formula & symmetry & system & functional & remark & result \\
\hline
In2AlTe4 & I-42m & - & PBEsol & doubtful: it relaxed to a cell whose proportions differ from the given one's by over 8% & DOS within ~0.4 eV of EF 0.288 states/eV per atom \\
ordered Ba3Al1.5Ga0.5GeSi & P1, No. 1 & - & PBEsol & - & DOS within ~0.4 eV of EF 0.516 states/eV per atom; ΔE_mix vs. C2/c Ba3Al2GeSi and C2/c Ba3Ga2GeSi -0.446 meV/atom \\
TbZn3 & Pnma, No. 62 & - & EV93 & - & DOS within ~0.4 eV of EF 1.273 states/eV per atom; spin polarization near the Fermi level -65.37 %; maximum local spin moment 5.794 Bohr magnetons \\
TiV2 & P63/mmc & - & r2SCAN+D3(BJ) & - & DOS within ~0.4 eV of EF 1.816 states/eV per atom \\
Au2Cu3Zn3 & Pmmm, No. 47 & neutral point defect Zn_Au, 32 atoms/cell & r2SCAN+SOC & - & DOS within ~0.4 eV of EF 0.265 states/eV per atom \\
Mg2ZrRh & F-43m, No. 216 & neutral point defect V_Mg (next to 4 Mg and 4 Zr), 32 atoms/cell & HSE06 & - & DOS within ~0.4 eV of EF 0.553 states/eV per atom \\
Ni2AuInSb & P3m1, No. 156 & - & PBEsol & - & DOS within ~0.4 eV of EF 0.436 states/eV per atom \\
FeNiAl2 & P4/mmm & Au substituting for Ni, 1 in 8 & HSE06 & - & DOS within ~0.4 eV of EF 0.206 states/eV per atom \\
LuAuAl & P31m, No. 157 & point defect Hf_Lu, 1 of 9 replaced & HSE06 & - & DOS within ~0.4 eV of EF 0.364 states/eV per atom \\
PtPdSi & Pnma, No. 62 & neutral point defect V_Pd, 24 atoms/cell & rMS-RPBEl & - & DOS within ~0.4 eV of EF 0.217 states/eV per atom \\
TiNi3Si8 & R-3m & Pd substituting for Ni (site 2 of 2), 1 in 12 & r²SCAN & - & DOS within ~0.4 eV of EF 0.361 states/eV per atom \\
ZrNbTe4 & P-3m1 & - & TM & - & DOS within ~0.4 eV of EF 0.498 states/eV per atom \\
Sc2MoGa5 & I4mm, No. 107 & point defect Zr_Sc, 1 of 8 replaced & r2SCAN+rVV10 & - & DOS within ~0.4 eV of EF 0.399 states/eV per atom \\
ordered LaPd2In0.5Al0.5 & P-3m1, No. 164 & point defect Cd_In, 1 of 4 replaced & HSE06 & - & DOS within ~0.4 eV of EF 0.397 states/eV per atom \\
ordered W0.75Mo0.25O2 & Cm, No. 8 & neutral point defect V_W (site 3 of 3), 36 atoms/cell & HSE06 & - & DOS within ~0.4 eV of EF 0.073 states/eV per atom \\
Mg15Si & P-6m2, No. 187 & neutral point defect N_i, 48 atoms/cell & revTPSS & - & DOS within ~0.4 eV of EF 0.394 states/eV per atom \\
La3NPBi & P21/m, No. 11 & - & r2SCAN+D3(BJ)-ATM+SOC & - & DOS within ~0.4 eV of EF 0.137 states/eV per atom \\
Mn5Si3-type Y5Si3 & - & point defect Na_Si, 16.7% Na-doped & PBEsol & - & DOS within ~0.4 eV of EF 0.846 states/eV per atom \\
perovskite RbCuF3 & I4/mcm, No. 140 & - & WC & - & DOS within ~0.4 eV of EF 0.271 states/eV per atom \\
InGa2 & Fd-3m, No. 227 & point defect Hg_In, 1 of 8 replaced & HSEsol & doubtful & DOS within ~0.4 eV of EF 0.394 states/eV per atom \\
TaPt2S2Se4 & Cm, No. 8 & neutral point defect S_Se (site 3 of 4), 27 atoms/cell & r²SCAN & - & DOS within ~0.4 eV of EF 0.312 states/eV per atom \\
PtPd4Cu3 & Pmma, No. 51 & neutral point defect V_Cu (site 1 of 3), 32 atoms/cell & HSE06 & - & DOS within ~0.4 eV of EF 0.506 states/eV per atom \\
Zr5Al2Sn & Fmmm, No. 69 & neutral point defect V_Zr (14-fold site), 32 atoms/cell & r²SCAN & - & DOS within ~0.4 eV of EF 0.977 states/eV per atom \\
HfTi2N & Cmmm, No. 65 & - & PBEsol & - & DOS within ~0.4 eV of EF 0.541 states/eV per atom \\